Simulation summary

titanium silicocarbide MAX phase / DFT (r2SCAN) / average interband ε₂ between 800 and 2500 nm: 23
Ca4Bi2Sb in I-42d / r2SCAN+rVV10 / average interband ε₂ between 800 and 2500 nm: 12